Simulation summary

Within HSE06, a sulfur-on-oxygen substitution (site 4 of 4) in monoclinic lanthanum tantalate (space group P2₁/c, no. 14) (on 1 of 16 sublattice sites) is found to have a calculated widest gap in the density of states around EF of 3.790 eV and a calculated energy gap between occupied and unoccupied states of 3.790 eV.
Within HSE06, an arsenic-on-tellurium substitution (site 3 of 3) in ordered PbSe₀.₅Te₀.₅ (space group Pm, no. 6) (on 1 of 6 sublattice sites) (remark: doubtful) is found to have a ΔE_sub of 1.45 eV.
A neutral Se-on-S antisite (site 3 of 3) in Mg2Pb2S3Se (space group Pm) (32-atom cell) was studied in HSE06, where its calculated widest gap in the density of states around EF equals 1.269 eV and its calculated energy gap between occupied and unoccupied states equals 1.269 eV.
Within r2SCAN, a neutral nickel interstitial in Bi₂NiTi₆ (space group P31m, no. 157) (calculated in a cell of 27 atoms) is found to have a displacement d_max of the most displaced host atom of 0.411 Å.
Within r2SCAN+D3(BJ), Sn3GeS4Se4 (space group P222) is found to have an avg. distance from Ge to its 4 NNs of 2.375 Å.
Within PBEsol, a neutral Ge interstitial in Ba5Ge2Bi (space group I4/mcm) (32-atom cell, from the pure elements) is found to have an E_form of 0.11 eV.
Within TM, Pb substituting for Y in delafossite YCuO2 (space group R-3m) (1 in 7) is found to have a net μ_spin per cell of 1 μB and a maximum spin magnetic moment on a single atom of 0.118 μB.
Within r2SCAN, the (110) surface of ScRh4 (space group I4/m) (8.6 Å film) is found to have a ⟨dNN⟩ of 2.608 Å, a film thickness t from the outermost nuclear positions of 7.387 Å and a shortest interatomic distance d_min of 2.596 Å.
The (101̄0) facet of GeNiZr (space group P6₃mc, no. 186) (film 7.1 angstroms in thickness) was studied in r2SCAN, where its ⟨dNN⟩ equals 2.487 Å, its film thickness t from the outermost nuclear positions equals 5.868 Å and its shortest interatomic distance d_min equals 2.402 Å.
Within PBEsol, a neutral sulfur vacancy defect in S₃Se₄Sn₄Te (space group R3m, no. 160) (24-atom supercell, referenced to the pure elements) is found to have an E_form of 1.23 eV.
The (001) facet of CuNb₂ (space group P4/nmm, no. 129) (film 9.0 angstroms in thickness) was studied in PBEsol, where its N(E) within ~0.2 eV of EF equals 1.078 states/eV per atom.
Within r2SCAN, Al₄Co₆CuNi (space group I4/mmm, no. 139) (remark: doubtful: the cell and its end members may not have kept one structure) is found to have a mixing energy relative to CuCo₃Al₂ and NiCo₃Al₂ in the P4/mmm structure of 2.377 meV atom⁻¹.
Within r2SCAN, a neutral ruthenium-on-niobium antisite in NbRu₆Ti (space group P4/mmm, no. 123) (calculated in a cell of 32 atoms) is found to have a N(E) within ~0.4 eV of EF of 1.111 states/eV per atom.
The (100) facet of Al₃AsPSb (space group C222₁, no. 20) (film 8.7 angstroms in thickness) was studied in MACE-MPA-0 (machine-learned potential), where its surface energy per unit area equals 0.84 J/m².
Within MS-B86bl, the (100) surface of Cs2PbF2Cl2 (space group I4/mmm) (12.2 Å film) is found to have an ionization potential of 4.85 eV.
CsSrBr3 (space group R-3) was studied in HSE06, where its calculated band-gap energy equals 5.71 eV.
The (001) facet of Au₃Ca₂Pd₂ (space group C2/m, no. 12) (film 12.8 angstroms in thickness) was studied in HSE06 (remark: doubtful: it includes the strain energy of another functional's geometry), where its surface energy per unit area equals 0.99 J/m².
Within PBEsol, a copper-on-cadmium substitution in B1 cadmium oxide (on 1 of 16 sublattice sites) is found to have a N(E) within ~0.4 eV of EF of 0.099 states/eV per atom, a spin polarization near the Fermi level of 24.85 %, a net μ_spin per cell of 0.865 μB and a maximum spin magnetic moment on a single atom of 0.472 μB.
Within PBEsol, a zinc-on-aluminum substitution in AlAu (space group Pnma, no. 62) (dopant: Zn, 25%) is found to have a N(E) within ~0.4 eV of EF of 0.227 states/eV per atom.
ordered PtI₀.₇₅Br₂.₂₅ (space group P1, no. 1) was studied in r2SCAN, where its avg. distance from Br to its 2 NNs equals 2.622 Å.
The (010) facet of Hf₂O₈TiW (space group Cmm2, no. 35) (film 10.1 angstroms in thickness) was studied in PET-OMat-S (machine-learned potential), where its surface energy per unit area equals 0.79 J/m².
Within HSE06, the (001) facet of Ag₂Te₃ (space group Immm, no. 71) (film 9.9 angstroms in thickness) (remark: doubtful) is found to have a N(E) within ~0.2 eV of EF of 0.221 states/eV per atom.
Within PBEsol, a neutral Au-on-Pd antisite in ScPdAuZn (space group F-43m) (32-atom cell, from the pure elements) is found to have an E_form of 0.30 eV.
Within AM05, Ir2P3N (space group P21) (remark: doubtful: it includes the strain energy of another functional's geometry) is found to have an enthalpy of formation of -0.35 eV per atom.